DFT results

crystal	space group	method	computed minimum direct band gap [eV]
CsCuZnSe₂	Cccm	hybrid DFT (HSE06)	2.49
Cs₂CuO₂	Immm	DFT (r2SCAN)	0.38